Computed values

AcIr2Sn2 in P4/nmm
functional: r²SCAN
formation enthalpy: -0.7 eV atom⁻¹